Simulation summary

polar orthorhombic (Pca21) HfO2 with La on 6.25% of the cation sites and compensating vacancies on 1.56% of the O sites, with the dopants filling adjacent cation planes in turn, normal to the polar phase's b axis (stress-free, Hf30La2O63 cell, single domain, axis 1 the long one and 3 along the polarization as counted from fluorite) was studied in r²SCAN+rVV10, where its e33^clamped-ion equals 0.57 C/m2, its ionic contribution to the piezoelectric coefficient e33 equals -2.27 C/m2 and its clamped-ion elastic constant C33 equals 437 GPa.